First-principles data

With BEEF-vdW, we obtain for the (11-20) facet of Ca-Y-Pt-In compound CaYPt4In2 in #187 (slab thickness = 11.3 Å) (remark: doubtful: it includes the strain energy of another functional's geometry) a specific surface energy of 1.02 J m⁻².
With SOGGA, we obtain for a neutral Fr vacancy defect in Fr2HCl in #166 (28 atoms per supercell) a net μ_spin per cell of 0.999 Bohr magnetons and a maximum local spin moment of 0.070 Bohr magnetons.
With MACE-MPA-0 (machine-learned potential), we obtain for the hafnium vanadium tungsten nitride HfV2WN2 in #99 a lowest ω_opt(Γ) (< 0 if imaginary) of 74.25 1/cm.
With MACE-MPA-0 (machine-learned potential), we obtain for the (11-20) surface of TiTa6Nb2 in P-3m1 (9.2 Å film) a specific surface energy of 2.07 J m⁻².
Calculations on Na substituting for V in orthorhombic CaVO3 in Pnma (1 in 8) with OFR2 (remark: doubtful: it includes the strain energy of another functional's geometry) yield a substitution energy of 2.95 eV.
Calculations on a neutral P vacancy defect in ScAgP2O7 in #5 (vs. pure elements, 33 atoms/cell) with HSE06 (remark: doubtful: it includes the strain energy of another functional's geometry) yield a formation energy of 12.92 eV.
Calculations on the wolframite-type ScNbO4 (110) surface (slab thickness = 3.7 Å) with HSE12s yield an electron affinity of 3.09 eV.
Calculations on La2NiAl4Ge2 in I4/mmm with r²SCAN yield an atomic volume of 20.2 Å^3/atom.
With r2SCAN+D4, we obtain for substitutional Bi on the Te site (site 4 of 7) in cadmium mercury zinc telluride Cd2Hg4ZnTe7 in #8 (1-in-21 replacement) a calculated HOMO-LUMO gap of 0.000 eV.
Calculations on substitutional Fe on the Si site in monoclinic Cu2SiS3 in #9 (1-in-6 replacement) with r2SCAN+rVV10 yield a substitution energy of 0.54 eV.
With GGA-PBEsol, we obtain for CoNi2CuAl4 in R-3m a mean density of states in a window of roughly ±0.4 eV centred on EF of 0.383 states/eV per atom.
Calculations on the (100) facet of silver indium sulfide AgInS2 in #33 (slab thickness = 7.0 Å) with r²SCAN yield a VBM depth below vacuum of 6.11 eV.
Calculations on a neutral N-on-P antisite in Ga3BN3P in P3m1 (32-atom cell) with r²SCAN yield an average outward relaxation of the first-neighbor shell around the defect of -0.180 angstrom and a largest displacement of a host atom of 0.216 angstrom.
With rev-vdW-DF2, we obtain for the Ca-Mg-Pt-Al compound Ca2MgPt4Al3 in #115 a mean density of states in a window of roughly ±0.4 eV centred on EF of 0.422 states/eV per atom.
Calculations on TiSiO4 in #109 with GGA-PBEsol yield a mean high-frequency relative permittivity of 5.903 and an isotropically averaged refractive index n(λ → ∞) of 2.430.
With r²SCAN, we obtain for a neutral interstitial Cu atom in barium strontium gallium oxide BaSrGa4O8 in #44 (28 atoms per supercell) a largest displacement of a host atom of 0.737 angstrom.
Calculations on the (100) surface of In2AlAs2Sb in I-4m2 (10.8 Å film) with HSE06 yield a specific surface energy of 0.53 J m⁻².
Calculations on B3AlNAs2P in #38 with r²SCAN yield a mass per unit volume of 4.162 g/cm3, an average distance from each atom to its closest neighbor of 1.864 angstrom, an a-axis length of 3.283 angstrom, a b-axis length of 6.547 angstrom, a lattice constant c of 9.439 angstrom and an average nearest-neighbor distance around P (CN = 3) of 2.033 angstrom.
Calculations on the In6P2As3Sb (110) surface in #10 (slab thickness = 3.4 Å) with HSE06 (remark: doubtful: this k-mesh is coarse for a metal) yield an electron affinity of 4.44 eV.
Experimentally, NbSi2 (P6422) has a formation enthalpy of -32.1 kcal/mol (298 K). Calculations on C40 NbSi2 in P6422 with r2SCAN+SOC (remark: doubtful: it includes the strain energy of another functional's geometry) yield an E_f of -0.54 eV atom⁻¹.
With HSE03, we obtain for substitutional Cl on the S site (site 3 of 5) in hafnium niobium sulfide Hf4NbS10 in #12 (1-in-30 replacement) (remark: doubtful: the cells may differ in a second way, such as a distortion that only some of them made, so their differences needn't come from the stated change) a mean density of states in a window of roughly ±0.4 eV centred on EF of 0.145 states/eV per atom.
With r2SCAN+SOC, we obtain for substitutional P on the C site (next to 3 Nb, 1 Ta and 2 Ti) in titanium niobium tantalum carbide TiNb4TaC6 in #1 (1-in-18 replacement) a mean density of states in a window of roughly ±0.4 eV centred on EF of 0.327 states/eV per atom.
Calculations on substitutional Al on the Ga site in molybdenum gallium carbide Mo2Ga2C in #194 (1-in-16 replacement) with r2SCAN+D3(BJ)-ATM yield a substitution energy of 0.03 eV.
With r²SCAN, we obtain for the Ir-Co compound Ir3Co in #47 an a-axis length of 2.691 angstrom, a b-axis length of 3.748 angstrom and a lattice constant c of 5.347 angstrom.